Calculated properties

r2SCAN+rVV10 predicts that Nb_4 cluster on the clean GaN(10-10) surface (lowest-energy flat-lying configuration) (remark: the flat form isn't level) has a shortest Nb-Nb bond length in the cluster of 2.53 Å, a d_min(N_surf) of 1.89 Å, a sum of the Bader charges of the cluster atoms of 2.70 e, a total Hirshfeld spin moment of the cluster of 1.8 Bohr magnetons and an adhesion energy relative to the free cluster frozen in its supported geometry (positive = bound) of 13.25 eV.

DFT-r2SCAN predicts that an O atom (bonded to 1 In, 2 Ga and 1 Zn; 3.63 Å from the defect) at an O vacancy (charge +2; the missing O was bonded to 1 In, 1 Ga and 1 Zn; nearest metals Zn at 2.3 Å, In at 2.4 Å, Ga at 2.6 Å, In at 3.0 Å and In at 3.2 Å) in amorphous InGaZnO_x (In/Ga/Zn molar ratio 2/3/1) (remark: not checked against measurements; a learned potential made the glass; includes a lasting rearrangement of the glass; without the cell's charged background, about 0.2 eV higher per unit of positive charge; with the core hole its sign may differ) has an initial-state O 1s core-level shift (CLS) from the mean O binding energy in the defect-free film of 0.24 eV and an initial-state ΔBE(O 1s) vs. the same atom without the defect of -0.09 eV.

DFT-r2SCAN gives a Zn atom (bonded to 4 O; 3.24 Å from the defect) at interstitial H (charge -1; as a hydroxyl; nearest metals Zn at 2.3 Å, Zn at 2.4 Å, Zn at 2.6 Å, Ga at 2.6 Å and Zn at 2.6 Å) in amorphous oxide of Ga and Zn in the atomic ratio 1:5 (remark: such values missed their lab check; a learned potential made the glass; metals trap two of the electrons, and in HSE06 such forms are almost never as stable as charge +1; includes a lasting rearrangement of the glass) a ⁶⁷Zn quadrupolar coupling constant C_Q of 15.4 MHz and an electric field gradient asymmetry parameter of 0.57.

r2SCAN-D4/SMD//B3LYP-D4 predicts that HF-assisted peracetic acid oxidation of the Si–H bond in Si(SiH3)2(OH)-H in water (Si cluster model) (multi-step oxidation pathway, 3 extra explicit waters, 1 mol L⁻¹ pre-associated etchant) (remark: this method missed its lab check) has a Gibbs free energy of the reactant complex relative to the separated reactants at 25 °C of 12.1 kJ/mol, a Gibbs free energy of the first intermediate (adduct) relative to the separated reactants at 25 °C of 50.6 kJ/mol, a ΔG(TS2, 4 H transfers) vs. separated reactants at 25 °C of 52.9 kJ/mol, a ΔG of the second intermediate vs. separated reactants (adduct, 25 °C) of 39.9 kJ/mol, a Gibbs energy of the third transition state relative to the separated reactants (H-O forms, Si-H breaks, O-O breaks and 3 H transfers, 25 °C) of 58.2 kJ/mol and a ΔG(separated reactants → product complex) at 25 °C of -422.7 kJ/mol.

rev-vdW-DF2 gives adsorbed MoO2Cl2 on the silicon-terminated (110) surface of Mo3Si already bearing 3.7 N(CH3)2 per square nanometer (simulation cell of 1.35 nm² in the surface plane) (remark: the layer rearranges into a higher form than its reference, and a lower one may exist; the search may have missed a lower arrangement of the layer) a d_min(Mo–Si), adsorbate Mo to surface Si of 2.44 Å, a shortest bond from adsorbate Mo to surface Mo of 2.69 Å, a d_min(O–Si), adsorbate O to surface Si of 1.70 Å, a d_min(O–Mo), adsorbate O to surface Mo of 2.15 Å, a r(Mo–Cl) within the adsorbate of 2.41 Å and a r(Mo–O) within the adsorbate of 2.06 Å.

HSE06 ΔSCF on r2SCAN+rVV10 geometries predicts that a Si atom (in C4H13N2Si; bonded to H and 2 N, and to O of the surface) of the adsorbed product of the step O-H* + SiH(NMe2)3 → O-SiH(NMe2)2* + HNMe2 on (0001) face of wurtzite-structure ZnO after hydroxylation, carrying 5.6 OH bridges per nm² (surface concentration Γ = 0.92 nm⁻²) (remark: not checked against measurements; the slab has an unscreened polarization field; the product may have lower forms) has a Si 2p3/2 BE shift relative to Si bonded to H and 3 N in gaseous SiH(NMe2)3 of -1.52 eV.

optB88-vdW//rev-vdW-DF2 gives the reaction CH3OH* → CH3* + OH* on Ru(0001) precovered with 5.9 CH3 per nm² (simulation cell of 1.02 nm² in the surface plane) (remark: not checked against measurements) a reaction energy at infinite separation of the adsorbed species of -0.74 eV.

DFT-HSE06 gives the Au_Si–Na_i pair in diamond cubic Si in Fd-3m, no. 227 (charge +1, spin 1/2, about Cs symmetry, nucleus: Si with 4 Si at 2.35 to 2.47 Å and 1 Na at 2.77 Å, 4.46 Å from the atom with the most spin, mean of 2 alike) (remark: the ground state is unsure; the isotropic part lacks core polarization) a ²⁹Si Fermi contact term of -9.37 MHz and a b(²⁹Si) (A∥ = a + 2b) of -2.36 MHz.

r2SCAN+rVV10 gives Ca,Nb co-doped antipolar orthorhombic Pbca ZrO2 with 6.25% Ca and 12.5% Nb on the cation sites (fully relaxed Zr26Nb4Ca2O64 supercell, one special quasi-random structure) (remark: not checked against measurements) a minimum pseudocubic lattice parameter of 5.025 Å, an intermediate edge length of the pseudocubic cell of 5.085 Å and a max(apc, bpc, cpc) of 5.256 Å.

HSE06 on r2SCAN+rVV10 geometries gives a free-standing (100) film of 6 cation layers cut from antipolar orthorhombic (Pbca) Hf0.5Zr0.5O2 (indexed on a 10.0 × 5.2 × 5.1 Å cell, Hf and Zr in alternate planes, with 1 HCl taken up on each face per 27 Å² cell) (remark: not checked against measurements; sensitive to the arrangement of H; the k-mesh can miss a band edge) an EA (bulk band edge, mean of both faces) of 3.52 eV.

DFT-r2SCAN predicts that interstitial Fe in alpha-Al2O3 in R-3c (charge +1, 3 unpaired electrons) has a smallest eigenvalue of the on-site force-constant matrix of Fe of 15.2 eV/Å², an on-site force constant of Fe along the intermediate principal axis of 15.6 eV/Å² and a largest eigenvalue of the on-site force-constant matrix of Fe of 26.0 eV/Å².

DFT-r2SCAN gives oxygen trapped by the nitrogen vacancy in TiTaN2 in I4_1/amd, no. 141 (O with 3 Ta + 3 Ti + 2 N neighbours) (remark: the real crystal is probably full of vacancies, unlike this ideal one) an O vibrational energy ħω (lowest of three modes, frozen host lattice) of 36 meV, a second-lowest of the three local vibrational mode energies of O (host atoms fixed) of 41 meV and a vibrational quantum hν of O in a rigid host (stiffest of three modes) of 42 meV.